Computed values

Compound; Case; Theory; Remark; Result
gaseous BiPh3⁻; doublet, anion of: triphenylbismuth; ωB97X-D3(BJ); the ion is at best metastable; "Hirshfeld charge on the Bi atom 0.18 e; least positive Hirshfeld charge on one phenyl ligand -0.42 e; most positive Hirshfeld charge on one phenyl ligand -0.35 e; Hirshfeld spin population on the Bi atom 0.47; lowest Hirshfeld spin population on one phenyl ligand 0.10; highest Hirshfeld spin population on one phenyl ligand 0.21"
gaseous Bi(OH)⁻; doublet, anion of: hydroxobismuth; ωB97X-D3(BJ); -; "Hirshfeld charge on the Bi atom -0.63 e; Hirshfeld charge on the hydroxo ligand -0.37 e; Hirshfeld spin population on the Bi atom 0.94; Hirshfeld spin population on the hydroxo ligand 0.07"
gaseous BiPh3; name: triphenylbismuth; ωB97X-D3(BJ); -; "Hirshfeld charge on the Bi atom 0.36 e; Hirshfeld charge on each phenyl ligand -0.12 e"
gaseous Bi(OMe)⁻; doublet, anion of: methoxobismuth; ωB97X-D3(BJ); -; "Hirshfeld charge on the Bi atom -0.53 e; Hirshfeld charge on the methoxo ligand -0.46 e; Hirshfeld spin population on the Bi atom 0.93; Hirshfeld spin population on the methoxo ligand 0.07"
gaseous Bi(NMe2)3; name: tris(dimethylamido)bismuth; ωB97X-D3(BJ); -; "Hirshfeld charge on the Bi atom 0.54 e; Hirshfeld charge on each dimethylamido ligand -0.17 e"